* rock salt gallium(III) nitride, (100) surface: r2SCAN VBM depth below vacuum 4.77 eV; vs expt.: GaN (P63mc): ionisation energy = 7.5 eV (p-type; sum of electron affinity and band gap)